wurtzite cadmium selenide, on the r2SCAN+rVV10 structure; LC-ωPBE; theoretical direct band gap: 6.06 eV; vs expt.: band gap = 1.74 eV (300 K)
tetragonal InNaTe2 in I4/mcm, #140, on the r2SCAN+rVV10 structure; G0W0 from HSE06; theoretical direct band gap: 2.00 eV
NaSmP2S6 in P21/c, on the r2SCAN structure; G0W0 from r2SCAN (remark: 4f levels left out); theoretical direct band gap: 4.54 eV
rock-salt cadmium oxide; DFT-HSE06; theoretical direct band gap: 2.26 eV; vs expt.: smallest direct gap = 2.3 eV (rocksalt, optical band gap)
pyrite-type ruthenium disulfide; DFT-r2SCAN; theoretical direct band gap: 1.14 eV; vs expt.: smallest direct gap = 1.85 eV
Na6Si3OS8 in P21/c; vdW-DF-cx; theoretical direct band gap: 3.57 eV
BaLa2In2Se7 in Pbam, on the r2SCAN+rVV10 structure; G0W0 from r2SCAN; theoretical direct band gap: 1.88 eV
trigonal EuMg2Sb2 in P-3m1, #164, on the r2SCAN+rVV10 structure; r2SCANh; theoretical direct band gap: 1.23 eV